Simulation summary

When perovskite BaTiO3 with 3 La for Ba and 3 Al for Ti in 8 formula units (one quasi-random cell, stress-free) is calculated with DFT (LDA) (remark: not checked against measurements), the relative energy ΔE referenced to 0.625 perovskite BaTiO3 and 0.375 perovskite LaAlO3 is 132.8 meV per formula unit.